DFT results

[DFT (PBEsol)] HgMnRb₂Cl₆ (Fm-3m, cubic) (remark: not the ground state): softest optical mode frequency at q = 0 (negative if unstable) = -42.72 cm^-1
[DFT (PBEsol)] Sn₄Ni₂Ca₃ (C2/m, monoclinic): softest optical mode frequency at q = 0 (negative if unstable) = 47.97 cm^-1
[DFT (PBEsol)] Al₄NiSc (P2₁/m, monoclinic) (remark: doubtful: it relaxed to a cell whose proportions differ from the given one's by over 8%): softest optical mode frequency at q = 0 (negative if unstable) = 112.1 cm^-1
[DFT (PBEsol)] Pb₂Na₂S₃ (C2/m, monoclinic): softest optical mode frequency at q = 0 (negative if unstable) = 45.05 cm^-1
[PET-OMAD-S (machine-learned potential)] Zn₄CdSe₂Te₃ (Cm, monoclinic): softest optical mode frequency at q = 0 (negative if unstable) = 40.07 cm^-1
[SevenNet-0 (machine-learned potential)] SrMg5Pd2 (Immm): softest optical mode frequency at q = 0 (negative if unstable) = 69.24 cm^-1
[DFT (PBEsol)] Ni₃Fe₂Mn (C2/m, monoclinic) (remark: doubtful): softest optical mode frequency at q = 0 (negative if unstable) = 137.3 cm^-1
[rVV10] AlPSe3 (R3): softest optical mode frequency at q = 0 (negative if unstable) = 85.47 cm^-1
[SevenNet-l3i5 (machine-learned potential)] InPd₂Sb (P2₁/c, monoclinic): softest optical mode frequency at q = 0 (negative if unstable) = 48.88 cm^-1
[DFT (PBEsol)] Hg₂MgSSe₂ (Cmc2₁, orthorhombic): softest optical mode frequency at q = 0 (negative if unstable) = 23.64 cm^-1
[DFT (PBEsol)] NiYSiN (P4/nmm, tetragonal): softest optical mode frequency at q = 0 (negative if unstable) = 139.4 cm^-1
[DFT (PBEsol)] AgNiSc₂ (P4/mmm, tetragonal): softest optical mode frequency at q = 0 (negative if unstable) = 106.2 cm^-1